Computed values

crystal & symmetry & case & theory & remark & result \\
\hline
Zn3AsCl3 & Pm & - & HSE & - & computed largest gap near EF 2.044 eV; computed HOMO-LUMO gap 2.044 eV \\
ordered Hf0.75Zr0.25S1.5Se0.5 & P3m1, trigonal & - & DD-PBE0 & - & computed largest gap near EF 1.138 eV; computed HOMO-LUMO gap 1.138 eV \\
Be2CdZn2Se5 & R3m & - & HSE & - & computed largest gap near EF 2.434 eV; computed HOMO-LUMO gap 2.434 eV \\
NiFeCs2C6N6 & Fm-3m, cubic & - & GGA-PBEsol & doubtful & computed largest gap near EF 1.945 eV \\
Cd3BeS4 & I-42m, tetragonal & Zn_Cd (site 2 of 2), on 1 of 12 sublattice sites & HSE & - & computed largest gap near EF 2.783 eV; computed HOMO-LUMO gap 2.783 eV \\
AgMgCl3 & R-3, rhombohedral & neutral V_Cl, 40-atom host supercell & GW (G0W0 from r²SCAN) & doubtful & computed largest gap near EF 1.977 eV \\
In2CaSr2As4 & P-1, triclinic & neutral O_i, 36-atom host supercell & DD-RSH-CAM+SOC & - & computed largest gap near EF 0.761 eV; computed HOMO-LUMO gap 0.761 eV \\
NbGaO4 & C2/m, monoclinic & Zn_Ga, 16.7% Zn substitution & DD-r²SCANH & - & computed largest gap near EF 3.080 eV; computed HOMO-LUMO gap 3.052 eV; net spin magnetisation per cell 1 Bohr magnetons; max. atomic spin moment ms 0.804 Bohr magnetons \\
Sn2OF2 & C2/m, monoclinic & neutral V_Sn (3-fold site), 30-atom host supercell & DFT-LDA & - & computed largest gap near EF 1.009 eV; computed HOMO-LUMO gap 1.009 eV \\
Ba3Se2Po & P-3m1, trigonal & - & GGA-PBEsol & - & computed largest gap near EF 1.266 eV; computed HOMO-LUMO gap 1.266 eV \\
SrH2S2 & P-3m1 & neutral Sr vacancy, 45-atom cell & r²SCAN+rVV10 & - & computed largest gap near EF 3.775 eV; computed HOMO-LUMO gap 0.000 eV \\
Ga3Al3P5Sb & P3m1 & - & HSE & - & computed largest gap near EF 0.445 eV; computed HOMO-LUMO gap 0.445 eV \\